First-principles data

NaYZn2F8 in I422 by r2SCAN shifted to the HSE06 gap -> direct absorption edge (α = 1 μm⁻¹) 8.39 eV, calculated absorption onset relative to the band gap 1.27 eV, direct absorption edge (α = 10 μm⁻¹) 8.79 eV, α at 589 nm (direct transitions only) 0.00 per μm, ideal PCE at 0.5 μm absorber thickness (direct transitions only) 0.0 %